Computed values

the reaction HfCpCl2* → HfCl2* + (Cp)* on Hf/N-terminated HfN(100) was studied in RPBE//rev-vdW-DF2 (remark: a much lower path may exist; DFT didn't follow the whole path), where its reaction barrier measured from the adsorbed reactant equals 1.44 eV.